tetragonal strontium titanate, Ag_Ti, charge -1, spin 1, about C1 symmetry, nucleus: O with 1 Ti at 1.88 Å, 1 Ag at 2.08 Å and 4 Sr at 2.59 to 2.92 Å, 2.08 Å from the atom with the most spin, mean of 3 alike | HSE06 hybrid DFT (remark: some of the distortion may be the host's own) | ¹⁷O HFC principal value A_ii (lowest in magnitude) -25.2 MHz | ¹⁷O principal hyperfine coupling constant (middle by magnitude) -25.3 MHz | principal component of A(¹⁷O) with the largest absolute value -69.2 MHz | A_iso^core(¹⁷O) 12.1 MHz
4H-silicon carbide in P63mc, #186, (F_C–Mg_Si) defect complex, 4H polytype, charge +1, Cs symmetry, atom: the defect's F, with 3 Si and 1 Mg as neighbours | r2SCAN meta-GGA (remark: may depend on the cell's size and k-points) | largest wavenumber from the one-atom partial Hessian (rest of the lattice frozen) 331 cm⁻¹ | ν̃_E (intermediate-stiffness axis, all other atoms fixed) 242 cm⁻¹ | single-atom vibrational frequency in the softest direction with all other atoms frozen 209 cm⁻¹
thermal atomic layer deposition of Co on Co(0001) using bis(cyclopentadienyl)cobalt followed by H2O, doses: 10 Pa for 2 s then 100 Pa for 10 s, with 5 s purges | a mean-field microkinetic model on optB88-vdW//rev-vdW-DF2 (worse than guessing on published processes) (remark: this model missed its lab check; the model has no sink for the precursor's carbon, so any that stays limits growth; no sign that the precursor is stable) | T_max of the ALD window (temperature scan from 50 to 400 °C) 400 °C
β-gallium oxide in C2/m, #12, (Hf_Ga–V_Ga) defect complex, 4-fold O-coordinated Ga site (mean distance 1.84 Å) and 4-fold O-coordinated Ga site (mean distance 1.84 Å), total magnetic moment 1 μB for q = -1 and 0 μB for q = -2, metastable configuration for q = -2 | HSE06 + one-dimensional multiphonon theory (remark: it has rearranged away from the named sites; one charge is never the lowest (negative U); the carrier changes its orbital on the way; such values missed their lab check badly, and real capture can be far faster) | direct multiphonon electron capture cross-section at room temperature, charge state -1 4.7e-19 cm² | direct multiphonon electron capture cross-section at 150 K, charge state -1 7.3e-20 cm² | direct multiphonon electron capture cross-section at 450 K, charge state -1 1.3e-18 cm² | direct multiphonon electron capture coefficient at room temperature for the defect in charge state -1 1e-11 cm³/s | activation energy of the electron capture cross-section near 300 K, charge state -1 0.07 eV